clean β-Si$_{3}$N$_{4}$(0001) surface, surface N atom (bonded to 2 Si, and to Si of the adsorbate; 0.2 Å below the adsorbate-free surface's top heavy atom) beside reacted SiH3(NiPr2) (split into C6H14NSi (on N and Si), H (on Si) and 2 × H (on N)), 0.67 nm⁻² coverage
functional: r2SCAN on r2SCAN+rVV10 geometries
remark: the surface is metastable, as it has a lower form; other products may be lower
Bader charge of N (ground state): -2.31 e
Bader charge of N (with the core hole, counting its charge): -1.73 e

h-BN (P63/mmc), Al on B's site next to B on N's site, at the measured lattice, charge +2, atom: N with 4 B at 1.54 to 1.63 Å, 1.6 Å from the defect
functional: r2SCAN
Bader charge of N (ground state): -2.26 e
change in the Bader charge of N (from the perfect crystal): -0.04 e

one nitrogen atom introduced into the amorphous Ta$_{4}$N structure, in one cell, at the highest saddle of the easiest endless path, with nearby atoms Ta 2.02, Ta 2.12, Ta 2.15, Ta 2.33, Ta 2.33 Å away
functional: r2SCAN
remark: a learned potential made the glass
Bader charge of N: -1.64 e
rough partial volume of N: 4.8 Å³
largest displacement of a host atom (one of Ta): 0.39 Å

w-AlN, vacancy-Zn pair (V$_\text{N}$–Zn$_\text{Al}$), charge -2, atom: N with 3 Al at 1.83 to 1.86 Å and 1 Zn at 2.08 Å, 2.1 Å from the defect
functional: r2SCAN
remark: leaves out electrons in basins with no nucleus
Bader charge of N (ground state): -2.27 e
change in the Bader charge of N (from the perfect crystal): 0.14 e

bare monoclinic HfO2(001), N atom (in C4H13N2Si; bonded to 2 C and Si, and to Hf of the surface) of reacted SiH(NMe2)3 (split into C4H13N2Si (on Hf and O) and C2H6N (on Hf)), coverage 0.95 per nm²
functional: r2SCAN on r2SCAN+rVV10 geometries
remark: the surface is metastable, as it has a lower form; other products may be lower
Bader charge of N (ground state): -1.50 e
Bader charge of N (with the core hole, counting its charge): -1.32 e
adsorbate's gain of Bader electrons with the core hole (which overstates the charge transfer): 0.21

4H-SiC, N-Ga pair (N$_\text{C}$–Ga$_\text{Si}$), 4H polytype, charge 0, on the Si site with 4 C at 1.89 to 1.90 Å and the C site with 4 Si at 1.88 to 1.90 Å, atom: N with 3 Si at 1.85 Å and 1 Ga at 2.09 Å, part of the defect
functional: r2SCAN
Bader charge of N (ground state): -2.22 e

amorphous SiO$_{2}$ sandwiched between TiN(001) electrodes with 1.7 additional O atoms/nm², N atom (bonded to 6 Ti at 2.05 to 2.20 Å; bonded to the added Ti; in the electrode's outer plane) at Ti on Si's site (2.1 Å into the amorphous SiO2 from the electrode's outer plane) in a stack
functional: r2SCAN
remark: one small model of the interface
Bader charge of N (ground state): -1.89 e

surface-hydroxylated m-ZrO$_{2}$(001) (7.5 OH_br/nm²), N atom (in C7H11HfN; bonded to 2 C and Hf, and to Zr of the surface) of the adsorbed product of the step O-H* + O-Hf(C5H5)(NMe2)2* → (O)2Hf(C5H5)(NMe2)* + HNMe2 (earlier: HfCp(NMe2)3 binds at O-H and loses NMe2 as HNMe2), 0.93 nm⁻² coverage
functional: r2SCAN on r2SCAN+rVV10 geometries
remark: the product may have lower forms
Bader charge of N (ground state): -1.30 e
Bader charge of N (with the core hole, counting its charge): -1.21 e
adsorbate's gain of Bader electrons with the core hole (which overstates the charge transfer): 0.24

(0001) surface of ruthenium with every fcc hollow occupied by one hydrogen atom, N atom (in C16H40N4Ta, which has no bond to the surface; bonded to H, 2 C and Ta) of reacted Ta(NtBu)(NEt2)3 (turned into C16H40N4Ta (with H from the slab, with no bond to the surface)), 0.63 nm⁻² coverage
functional: r2SCAN on r2SCAN+rVV10 geometries
remark: other products may be lower
Bader charge of N (ground state): -1.23 e

clean wurtzite ZnO(10-10), N atom (in C2H6N; bonded to 2 C, and to 2 Zn of the surface) of the adsorbed product of the step ZrCp(NMe2)3 → Zr(C5H5)(NMe2)2* + NMe2*, 0.75 nm⁻² coverage
functional: r2SCAN on r2SCAN+rVV10 geometries
remark: the product may have lower forms
Bader charge of N (ground state): -1.21 e
Bader charge of N (with the core hole, counting its charge): -1.18 e
adsorbate's gain of Bader electrons with the core hole (which overstates the charge transfer): 0.35

hydroxylated α-Al2O3(0001), with 15.3 bridging OH per nm², N atom (in C4H12N2Sb; bonded to 2 C and Sb; accepting an H bond from O; one of 2 alike) of the adsorbed product of the step O-H* + Sb(NMe2)3 → O-Sb(NMe2)2* + HNMe2, coverage 0.73 per nm²
functional: r2SCAN on r2SCAN+rVV10 geometries
remark: the product may have lower forms; less sure, as electrons probably drifted into a level that the hole pulls down
Bader charge of N (with the core hole, counting its charge): -1.20 e
adsorbate's gain of Bader electrons with the core hole (which overstates the charge transfer): 0.18

clean (100) surface of germanium with p(2×2) ordering of buckled dimers, N atom (in C2H6N; bonded to 2 C, and to Ge of the surface) of reacted Sn(NMe2)4 (split into C6H18N3Sn (on Ge) and C2H6N (on Ge)), 0.78 nm⁻² coverage
functional: r2SCAN on r2SCAN+rVV10 geometries
remark: other products may be lower
Bader charge of N (ground state): -1.28 e
Bader charge of N (with the core hole, counting its charge): -1.20 e
adsorbate's gain of Bader electrons with the core hole (which overstates the charge transfer): 0.34

Ir(111), with a quarter layer of O in fcc hollows (2×2), N atom (bonded to H and 2 C, and to Ir of the surface) of intact adsorbed HNEtMe, coverage 0.98 per nm²
functional: r2SCAN on r2SCAN+rVV10 geometries
Bader charge of N (ground state): -1.07 e
Bader charge of N (with the core hole, counting its charge): -1.16 e
adsorbate's gain of Bader electrons with the core hole (which overstates the charge transfer): 0.43

clean Mo(110), N atom (in C10H24N3W; bonded to 2 C and W) of reacted W(NtBu)2(NMe2)2 (split into C10H24N3W (on Mo) and C2H6N (on Mo)), 0.65 nm⁻² coverage
functional: r2SCAN on r2SCAN+rVV10 geometries
remark: other products may be lower
Bader charge of N (ground state): -1.25 e
Bader charge of N (with the core hole, counting its charge): -1.19 e
adsorbate's gain of Bader electrons with the core hole (which overstates the charge transfer): 0.76

silicon (111) surface with one CH$_{3}$ bonded to every outermost atom, N atom (in N2O; bonded to N and O) of reacted N2O (turned into CH3N2O (with CH3 from the slab, on Si)), 0.87 nm⁻² coverage
functional: r2SCAN on r2SCAN+rVV10 geometries
remark: other products may be lower
Bader charge of N (ground state): 0.09 e

α-cristobalite SiO2(101) with 4.9 single silanols per nm², N atom (in C4H13MoN2O; bonded to 2 C and Mo; one of 2 alike) of the adsorbed product of the step O-Mo(NMe2)3* + H2O → O-Mo(NMe2)2(OH)* + HNMe2 (earlier: Mo(NMe2)4 binds at O-H and loses NMe2 as HNMe2), coverage 0.61 per nm²
functional: r2SCAN on r2SCAN+rVV10 geometries
remark: not fully relaxed in its magnetic state; the product may have lower forms
Bader charge of N (ground state): -1.12 e
Bader charge of N (with the core hole, counting its charge): -1.12 e
adsorbate's gain of Bader electrons with the core hole (which overstates the charge transfer): 0.16
range of the initial-state N 1s shifts over the like atoms (highest less lowest): 0.12 eV